Calculated properties

formula	system	theory	remark	binding energy (positive if bound) relative to interstitial H 7.0 Å into the 4H-SiC (Fermi level at the VBM of 4H-SiC) [eV]
a Si vacancy with added H near the interface of SiO2 on the polar faces of 4H-SiC	3.2 Å into the 4H-SiC from interface 1, the Si face, (0001), of 4H-SiC against SiO2	HSE06 hybrid DFT	one site in one model; the defect moves or rebonds away from this site; the passivant doesn't stay bonded at the defect; not checked against measurements	1.05